First-principles data

Within GGA-PBE, a (100)-oriented surface of MoTiSi₂ in Pmn2₁, No. 31 (4.0 Å thick) is found to have a surface energy of 1.92 J/m2.
Within PET-OMAD-S (machine-learned potential), a (112̄0)-oriented surface of SnPdAg₂ in P3m1, No. 156 (9.2 Å thick) is found to have a surface energy of 0.71 J/m2.
A (112̄0)-oriented surface of Cd₂Pb₃S₃Te₂ in R3m, No. 160 (8.4 Å thick) was studied in PET-OMAD-S (machine-learned potential), where its surface energy equals 0.26 J/m2.
A (112̄0)-oriented surface of ZnAgLaAs₂ in P3m1, No. 156 (4.3 Å thick) was studied in PET-MAD-S 1.6 (machine-learned potential), where its surface energy equals 0.69 J/m2.
The (110) surface of Ti2GaAl in Pmmm (6.9 Å film) was studied in RPBE (remark: doubtful: it includes the strain energy of another functional's geometry), where its surface energy equals 1.46 J/m2.
A (100)-oriented surface of NiPd in C2/m, No. 12 (8.7 Å thick) was studied in GGA-PBE, where its surface energy equals 1.53 J/m2.
Within SevenNet-0 (machine-learned potential), a (112̄0)-oriented surface of ordered Mg₀.₅Hg₀.₅Se in R3m, No. 160 (8.6 Å thick) is found to have a surface energy of 0.28 J/m2.
A (112̄0)-oriented surface of Ca₂N in R3̄m, No. 166 (7.1 Å thick) was studied in GGA-PBEsol, where its surface energy equals 0.84 J/m2.